{"formula": "Ge(100) (2×1) surface with two H per dimer, one on each dimer atom", "case": "reaction Ge-H* + SiH(NMe2)3 → Ge-SiH(NMe2)2* + HNMe2 (ligand exchange on a hydrogen-ended surface), cell cross-section 1.28 nm² parallel to the surface", "xc": "rev-vdW-DF2//r2SCAN+rVV10", "remark": "not checked against measurements; includes a rearrangement after desorption", "ΔE_des of the gaseous product [eV]": -0.10}
{"formula": "amorphous Si2N2O terminated with 1.7 NH2, 3.4 OH and 3.4 NH groups per nm²", "case": "etch step (*N)(*O)2SiF + HF(g) + H2O(g) → (*N)(*O)SiF2 + *OH + H2O(g) (HF breaking the Si-O back bond, with H2O as the proton's relay), at the Si initially bonded to F (1.59 Å), O (1.62 Å), O (1.62 Å) and N (1.70 Å), breaking its 1.62 Å bond, 1.18 nm² cell", "xc": "HSE06-D3(BJ)//r2SCAN+rVV10", "remark": "not checked against measurements; a better way to the gas may need less; its edge-sharing tetrahedra may be unusually reactive; one patch of a glass that a learned potential made; one site of one small amorphous model; the surface is metastable, as it has a lower form", "E_des of the gaseous product [eV]": 0.60}
{"formula": "β-Si3N4(0001) terminated with 6.0 NH2 and 6.0 NH groups per nm²", "case": "reaction N-H* + TiCp(NMe2)3 → N-Ti(C5H5)(NMe2)2* + HNMe2 (first ligand exchange), calculated in a cell of 1.50 square nanometers", "xc": "rev-vdW-DF2//r2SCAN+rVV10", "remark": "not checked against measurements; includes a rearrangement after desorption", "energy required to desorb the gaseous product [eV]": -0.61}
{"formula": "LaF3 (0001)", "case": "ligand transfer F* + SiBr(CH3)3 → Br* + SiF(CH3)3, which hands Br to a top La atom (originally bonded to 9 F), simulation cell with a 1.33 nm² cross-section parallel to the surface", "xc": "r2SCAN+rVV10", "remark": "not checked against measurements; includes a rearrangement after desorption", "energy change on desorption of the gaseous product [eV]": -0.28}
{"formula": "Si0.5Ge0.5(100)-(2×1):H (one H per dimer atom)", "case": "etch step (*Ge)2(*SiH)Ge• + Br2(g) → (*Ge)2(*SiH)GeBr + Br(g) (the dangling bond taking Br from Br2), computational cell spanning 1.22 nm² in the surface plane", "xc": "RPBE//r2SCAN+rVV10", "remark": "not checked against measurements; one random arrangement of the alloy; other bonds change too; the by-product is still bonded", "E_des of the gaseous product [eV]": 0.58}
{"formula": "Si(110) with one F on each top Si atom", "case": "etch step (*Si)SiF3 + Br(g) → *Si• + SiBrF3(g) (Br• breaking the last Si-Si back bond; once the site has reacted with 2 F2), simulation cell with a 1.25 nm² cross-section parallel to the surface", "xc": "r2SCAN+rVV10", "remark": "not checked against measurements", "energy change on desorption of the gaseous product [eV]": 0.39}
{"formula": "adsorbate-free In0.5Ga0.5As(110)", "case": "etch step *Ga + *AsH2 + HBr(g) → *Ga-Br + AsH3(g) (HBr turning AsH2 into AsH3, with its Br going to Ga; once the site has reacted with 2 HBr), computational cell spanning 1.46 nm² in the surface plane", "xc": "HSE06-D3(BJ)//r2SCAN+rVV10", "remark": "not checked against measurements; a better way to the gas may need less; includes a rearrangement after desorption; the alloy is an ordered stand-in", "E_des of the gaseous product [eV]": 0.24}
{"formula": "clean (0001) surface of Co", "case": "reaction F* + SiF3* → SiF4 (ligand's removal by a reducing agent's fragment; following SiF4 → SiF3* + F*; the grafted Si is bonded to one Co of the surface), cell cross-section 0.84 nm² parallel to the surface", "xc": "rev-vdW-DF2//r2SCAN+rVV10", "remark": "not checked against measurements; includes a rearrangement after desorption", "ΔE_des of the gaseous product [eV]": -0.59}
{"formula": "dried amorphous SiO2, with strained, exposed Si and 1.4 free OH per nm²", "case": "reaction O-H* + Si2Cl6 → O-Si(SiCl3)Cl2* + HCl (first ligand exchange; SiCl3 = trichlorosilyl), calculated in a cell of 1.45 square nanometers", "xc": "rev-vdW-DF2//r2SCAN+rVV10", "remark": "not checked against measurements; includes a rearrangement after desorption; one patch of a glass that a learned potential made", "energy required to desorb the gaseous product [eV]": -0.27}